DFT results

Ga2SbTeSe3 (Cm) was studied in r2SCAN meta-GGA, where its mean distance from Se to its 2 nearest neighbours equals 2.432 Å and its mean distance from Te to its 2 nearest neighbours equals 2.652 Å.
Within r2SCAN meta-GGA, Ag2B2SSe3 (P1) is found to have a mean distance from Se to its 2 nearest neighbours of 2.072 Å.